Ti (titanium) in P6_3/mmc, (0001)[2-1-10] shear loading, all other σij = 0 by r²SCAN (remark: in r2SCAN the structure is unstable, or nearly so, even before it's strained) → length of the most stretched Ti–Ti bond at 17.5% shear strain 3.122 Å, length of the most stretched Ti–Ti bond at 21% shear strain 3.184 Å